According to r2SCAN, gamma-Zn3(PO4)2 (space group P21/c) has a modulus of rigidity of 30 GPa and an elastic modulus of 80 GPa.
At the TASK level, cadmium beryllium telluride (Cd$_{4}$BeTe$_{5}$) (space group I$\bar{4}$) shows a computed energy difference ΔE$_{g}$ between the smallest direct and fundamental band gaps in TASK of 0.00 eV.